Simulation summary

Pb5Ge2S5Se2 (R3m, #160) | LAK (remark: doubtful: it includes the strain energy of another functional's geometry) | formation energy from the elements -0.55 eV per atom
Ag2HgSe4 (I41/a, #88) | r²SCAN+SOC | formation energy from the elements -0.03 eV per atom
CsRbH2S2 (Pm, #6) | HSE06 (remark: doubtful: it includes the strain energy of another functional's geometry) | formation energy from the elements -0.84 eV per atom
In3Ir2Ag (P4/mmm, #123) | PBEsol+SOC (remark: doubtful: it includes the strain energy of another functional's geometry) | formation energy from the elements 0.00 eV per atom